{"compound": "pristine TiN(100)", "system": "RuO4 adsorbed on a full inhibitor layer of butanoic acid (bound by nPrCOOH → C4H7O2* + ½ H2; 5.6 per nm²), 1.78 nm² cell", "method": "rev-vdW-DF2//r²SCAN+rVV10", "remark": "not checked against measurements; its electronic state is in doubt; the adsorbed precursor is ionized, so this holds only at about one per cell", "molecular adsorption energy (negative if bound) [eV]": -0.98}
{"compound": "amorphous HfO₂ with 6.7 OH per nm² plus the O-MoOF₃* groups left by O-H* + MoOF₄ → O-MoOF₃* + HF", "system": "H2 adsorbed, 1.19 nm² cell", "method": "r²SCAN+rVV10", "remark": "not checked against measurements; one patch of a glass that a learned potential made; the precursor's own reaction is doubtful", "molecular adsorption energy (negative if bound) [eV]": -0.08}
{"compound": "clean Ru(0001)", "system": "bis(acetylacetonato)dioxomolybdenum adsorbed, 1.57 nm² cell", "method": "optB88-vdW//r²SCAN+rVV10", "remark": "not checked against measurements; a bond of the adsorbed molecule is much longer than in the gas", "molecular adsorption energy (negative if bound) [eV]": -3.15}
{"compound": "clean Cu(111)", "system": "H2 adsorbed on a full inhibitor layer of butyl(dimethylamino)dimethylsilane (bound by SiMe2(nBu)(NMe2) → SiC8H20N* + ½ H2; 1.3 per nm²), 1.48 nm² cell", "method": "RPBE//r²SCAN+rVV10", "remark": "r2SCAN+rVV10 missed its lab check on layers' densities and losses", "molecular adsorption energy (negative if bound) [eV]": 0.03}
{"compound": "amorphous SiO₂ with a surface F density of 4.1 nm⁻²", "system": "methoxo(methyl)bis(methylcyclopentadienyl)hafnium adsorbed, 1.45 nm² cell", "method": "optB88-vdW//r²SCAN+rVV10", "remark": "not checked against measurements; one patch of a glass that a learned potential made; the adsorbed molecule has a nearly broken bond; the slab has a lower form", "molecular adsorption energy (negative if bound) [eV]": -1.04}
{"compound": "clean W(110)", "system": "tetrakis(dimethylamido)hafnium adsorbed on a full inhibitor layer of dichlorodimethylsilane (bound by SiMe2Cl2 → SiC2H6* + 2 Cl*; 2.0 per nm²), 1.48 nm² cell", "method": "r²SCAN+rVV10", "remark": "not checked against measurements; the inhibitors move aside, over an unknown barrier", "molecular adsorption energy (negative if bound) [eV]": -0.86}